Calculated properties

La4GaSeS2 (P2/m, monoclinic) was studied in r²SCAN+rVV10, where its Ga-site Vzz equals 6.80 ×10²¹ V/m², its EFG asymmetry (Ga) equals 0.13, its absolute value of the nuclear quadrupole coupling constant of gallium equals 28.1 MHz, its highest Ga NQR frequency equals 14.1 MHz, its Se-site Vzz equals 2.63 ×10²¹ V/m² and its EFG asymmetry (Se) equals 0.97. Within r²SCAN+SOC, Rb2AgPBr6 (Fm-3m) is found to have a valence-band spin-splitting energy of 0.00 meV, a VB spin-splitting coefficient α of 0.00 eV Å, an energy separation of the spin-split conduction bands of 0.00 meV and a spin-splitting parameter α of the conduction band of 0.00 eV Å. Within DFT-r2SCAN, Zr2In9 (P-3m1) is found to have a (ρλ)_max (worst transport axis) of 19.3 ×10⁻¹⁶ Ω m². CaTi2O5 (C2, monoclinic) was studied in GW (G0W0 from r²SCAN), where its calculated electronic band gap equals 4.00 eV. KNaFeCl4 (P21) was studied in r²SCAN+U+rVV10 shifted to the HSE06 gap, where its direct optical absorption onset E_onset at 1 μm⁻¹ equals 4.08 eV, its calculated absorption onset energy minus bandgap equals 0.31 eV, its direct optical absorption onset E_onset at 10 μm⁻¹ equals 5.49 eV, its direct contribution to the absorption coefficient at 589 nm equals 0.00 per μm and its ideal solar cell efficiency for a 0.5 μm thick absorber with direct absorption only equals 0.0 %. Within DFT-r2SCAN, Ba6Au5Sn (Immm, orthorhombic) is found to have a n(Sn 5p) per atom summed over filled states of 4.1 and a centre of gravity of the occupied Sn 5p states with respect to the Fermi energy of -1.06 eV. Al2BiP (I-42d, tetragonal) was studied in r²SCAN+rVV10, where its compression modulus equals 66 GPa. Sr2AgGeSi2 (Fmmm, orthorhombic) was studied in DFT-r2SCAN, where its 450 nm reflectance equals 46 %, its 550 nm reflectance equals 42 %, its 633 nm reflectance equals 39 % and its 650 nm reflectance equals 39 %.